According to RPBE on rescaled r2SCAN geometries, decohesion at a (111) layer of tin atoms substituting for copper in Cu in Fm3̄m (6.03 Sn atoms/nm² (1 per 3 primitive surface cells), charge-neutral supercell, cleaved between atomic layers 2.06 Å apart) (remark: the same calculation in r2SCAN missed its lab check) has a relaxed ΔW_sep per Sn atom (bulk-to-surface E_seg, negative if embrittling) of -1.18 eV and a relative change in relaxed W_sep vs. the pure crystal of -48.3 %.